Computed values

Ga$_{2}$ScS$_{4}$ [R-3m, no. 166]; DFT (r2SCAN); electrical resistivity of a square nanowire 8 nm wide at 300 K (r2SCAN, with any SOC correction): 103.0 μΩ cm; Drude relaxation time at 300 K (r2SCAN, with any spin-orbit correction): 6.9 fs; ρ$_{ph}$(77 K) from Ziman's resistivity formula: 17.29 μΩ cm; plasma frequency (r2SCAN, with any SOC correction): 2.43 eV; relative increase in electron-phonon resistivity with temperature at 300 K in r²SCAN (spin-orbit correction included, if any): 0.374 % per K; resistivity anisotropy ρ$_{max}$/ρ$_{min}$ (r2SCAN, with any spin-orbit correction): 9.49
Ge$_{5}$Se$_{6}$ [C2/m, no. 12]; DFT (PBEsol); 300 K nanowire resistivity for a square cross section 8 nm on a side: 126.1 μΩ cm